Simulation summary

compound; space group; case; theory; remark; heat of formation [eV atom⁻¹]
tetragonal FeCoB2; I-4m2; -; PET-OMat-S (machine-learned potential); -; -0.37
HfZrSi2; P21/c; -; r2SCAN+SOC; doubtful: it includes the strain energy of another functional's geometry; -0.92
SnC; P63mc; -; PBEsol; -; 0.75
trigonal Cd2HgZn3Te6; P3m1; ordered P3m1 structure with 10% unlike-atom pairs; PBE+D3(BJ); doubtful: it includes the strain energy of another functional's geometry; -0.29
cubic Li2AgAl; Fm-3m; -; LDA; -; -0.19
Y3LuO6; R3; -; PBEsol; doubtful: it includes the strain energy of another functional's geometry; -3.63
hexagonal BePbN2; P-6m2; -; PBE+D3(BJ); -; 1.24
tetragonal CuAu2Sb2; I4/mmm; -; PBEsol; -; 0.30
NbSb2O6; Pbca; -; SevenNet-l3i5 (machine-learned potential); -; -1.71
monoclinic Ta2W2Ge3Si5; Pm; -; r²SCAN; -; -0.19
rhombohedral MgPbZn3S5; R3m; -; PW91; -; -0.85
tetragonal Mg2GaVP4; I-4; -; PBEsol; -; -0.28
WSnTe4; P3m1; -; r2SCAN+rVV10; -; 0.09
ordered W0.5Mo0.5S2; -; free-standing 2D crystal; MACE-MPA-0+D3(BJ) (machine-learned potential); -; -0.88
cubic La2NiTiO6; Fm-3m; -; LDA; -; -3.18
cubic ScPb2TaO6; Fm-3m; -; PBEsol; -; -2.44